First-principles data

polar orthorhombic (Pca21) Hf0.5Zr0.5O2 with Ce on 12.5% of the cation sites, (001) film at +2% biaxial strain, one quasi-random Hf14Zr14Ce4O64 cell, lowest unconstrained path found for polarization reversal in 32 formula units / DFT (LDA) (remark: not checked against measurements; the path passes a structure below both polar states) / switching barrier 18.1 meV per formula unit
wurtzite AlN with Ga on 16.7% of the cation sites and La on 16.7% of the cation sites, stress-free, one quasi-random Al32Ga8La8N48 cell, uniform polarization reversal through the layered hexagonal structure / HSE06 on r2SCAN+rVV10 geometries (remark: not checked against measurements) / switching barrier 339.5 meV per formula unit